First-principles data

DFT-PBE run on Sr(OH)2 (space group Pnma) finished: magnetic moment = 0.00 μB per atom
r2SCAN+rVV10 run on cubic perovskite CsYbF3 finished: volume = 19.0 A^3/atom
hybrid DFT (HSE06) run on KLuW2O8 (space group C2/c) finished: calculated lowest direct bandgap = 5.06 eV
DFT-PBE run on GdPt2Si2 (space group P4/nmm) finished: shear elastic modulus = 37.8 GPa, tensile modulus = 105 GPa
r2SCAN+rVV10 run on Mg4OF6 (space group P63mc) finished: volume = 10.0 A^3/atom
r2SCAN+rVV10 run on Pb2OI2 (space group P21/m) finished: mass density = 6.73 g/cm3, decomposition energy ΔE_d (compound minus competing phases) = 76 meV/atom, E_coh = 3.31 eV per atom
hybrid DFT (HSE06) run on Ti2N2BrCl (space group Pmmn) finished: calculated lowest direct bandgap = 1.20 eV
DFT (r2SCAN) run on AuPb2 (space group I4/mcm) finished: energy span of the middle 80% of the occupied gold d-projected density of states = 2.44 eV
DFT (r2SCAN) run on Ca2YAlO5 (space group Ima2) finished: volume = 12.0 A^3/atom
r2SCAN+U run on Cs3NiO2(O2)2 (space group C2/c) (remark: the magnetic order is undecided) finished: largest atomic magnetic moment = 0.78 μB, magnetic polarization J = 0.10 T, FM stabilisation energy against the most favourable competing order = -7 meV per magnetic atom
r2SCAN+rVV10 run on Ag3BiS2Br2 (space group R-3m) finished: ΔE_f = -0.39 eV per atom
hybrid DFT (HSE06) run on LiLuSe2 (space group R-3m) finished: calculated VBM–CBM gap = 2.53 eV
r2SCAN+U run on AlCr3O6 (space group C2) finished: magnetic moment = 0.00 μB per atom
DFT (r2SCAN) run on AgIrO2 (space group R-3m) finished: ΔE_f = -0.49 eV per atom
DFT (r2SCAN) run on PdAu3Sb2 (space group R-3m) finished: mass density = 12.01 g/cm3, decomposition energy ΔE_d (compound minus competing phases) = 230 meV/atom, E_coh = 3.19 eV per atom, total density of states (TDOS) at E_F = 0.38 per eV per atom
DFT (r2SCAN) run on KTi4As5 (space group P-6m2) finished: shear elastic modulus = 45 GPa, tensile modulus = 115 GPa